Simulation summary

r2SCAN+rVV10 gives V2MnSe4S2 [R3m] (600 K) (remark: metallic, and in good metals electrons carry most of the heat; the lattice part leaves out scattering by electrons, so may be too high) a lattice contribution to the thermal conductivity of 10 W/m-K, a kL (no isotope scattering) of 10 W/m-K, a lattice thermal conductivity including grain-boundary scattering (100 nm grains) of 7.1 W/m-K, a lattice thermal diffusivity (D_lat) of 4.9 mm²/s, a heat capacity at constant volume (Cv) of 2.05 MJ/(m³ K) and a heat-capacity-weighted phonon–phonon linewidth in per cent of frequency of 1.9.
r2SCAN+rVV10 predicts that Ca2BaAs2 [P-3m1] (600 K) has a lattice thermal conductivity (κl) along [100] of 1.7 W/m-K, a κ_lat (b axis) of 1.7 W/m-K and a lattice thermal conductivity along [001] of 1.5 W/m-K.